Simulation summary

Calculations on the TiAl3-type NbGa3(001)/orthorhombic SrHfO3(010) interface with r2SCAN+rVV10 (remark: this method failed a lab check: work of separation) yield a W_sep of 1.19 J/m2.
Calculations on the anti-ThCr2Si2-type La2BiO2(101)/cubic PbS(111) interface with r2SCAN+rVV10 (remark: this method failed a lab check: work of separation) yield a W_sep of 0.88 J/m2.
With r2SCAN+rVV10, we obtain for the hexagonal Pt2Si3(0001)/hexagonal Re(0001) interface a W_sep of 4.05 J/m2, a d_min (film–substrate) of 2.35 Å and a work function difference (Pt2Si3 minus Re) of -0.60 eV.
With r2SCAN+rVV10, we obtain for Fm-3m TiC(100) on Pnma BaCeO3(010) (remark: this method failed a lab check: work of separation) a W_sep of 1.68 J/m2.